According to r²SCAN, the (131) surface of PtAg2 [Cmcm] (slab: large) has an O adsorption energy (r2SCAN) of 1.49 eV, an OH adsorption energy (r2SCAN) of 0.30 eV and a r2SCAN adsorption energy of O relative to that of OH of 1.19 eV.
According to r²SCAN, the (001) Co5 Ge1 Mn1 Si1 surface [Pmmn, No. 59] (slab: large) has an O adsorption energy (r2SCAN) of -0.21 eV.
According to r²SCAN, NiIrSi (nickel iridium silicide) [F-43m, No. 216] (remark: −0.22 eV on another face) has an O adsorption energy (r2SCAN) of 0.45 eV.
According to r²SCAN, the (3-2-12) C6 N1 Ti7 surface [R-3, No. 148] (slab: large) has an O adsorption energy (r2SCAN) of -0.04 eV.
According to r²SCAN, the (001) surface of HfCd [P4/nmm] (slab: large) has an O adsorption energy (r2SCAN) of 0.38 eV.
At the r²SCAN level, the (0001) Mg2 N11 Na1 Nb6 Ti2 surface [R-3m, No. 166] (slab: large) shows an O adsorption energy (r2SCAN) of 0.55 eV.
According to r²SCAN, the (001) surface of CoNi3Pd2 [C2/m] (slab: large) has an O adsorption energy (r2SCAN) of 0.91 eV.
According to r²SCAN, the (019) intermetallic Co3NiPt5 surface [Imm2, No. 44] has an O adsorption energy (r2SCAN) of 0.08 eV.
According to r²SCAN, the (110) L21 Co2FeGe surface (slab: large) has an O adsorption energy (r2SCAN) of -0.32 eV.
According to r²SCAN, the (001) face of FeNi2Te (iron nickel telluride) [I4/mmm, No. 139] (slab: large) has an O adsorption energy (r2SCAN) of 2.36 eV.
At the r²SCAN level, the (0001) face of Mo6Os7Ir2N3 (molybdenum osmium iridium nitride) [P-62m, No. 189] shows an O adsorption energy (r2SCAN) of -1.33 eV, a N adsorption energy (r2SCAN) of -1.44 eV and a difference in adsorption energies (N minus O) at the r²SCAN level of -0.12 eV.
According to r²SCAN, the (001) surface of Ni3Pt [P2/m] (slab: large) has an O adsorption energy (r2SCAN) of 1.14 eV.